Task: estimate the r2SCAN with HSE06 band edges result for γ-tantalum oxynitride.
Answer: p-type pinning level above the valence band edge 2.48 eV and n-type Fermi-level limit below the conduction band edge 0.36 eV

Task: estimate the r2SCAN with HSE06 band edges result for Zn$_5$SeS$_4$ (I$\bar{4}$m2).
Answer: p-type pinning level above the valence band edge -0.35 eV and n-type Fermi-level limit below the conduction band edge 0.11 eV

Task: estimate the r2SCAN with HSE06 band edges result for BeCN$_2$ (I$\bar{4}$2d).
Answer: p-type pinning level above the valence band edge 1.21 eV and n-type Fermi-level limit below the conduction band edge 1.75 eV

Q: What does r2SCAN with HSE06 band edges give for hexagonal perovskite barium nickelate (remark: only lower bounds)?
A: The p-type pinning level above the valence band edge is 0.95 eV and the n-type Fermi-level limit below the conduction band edge is 0.02 eV.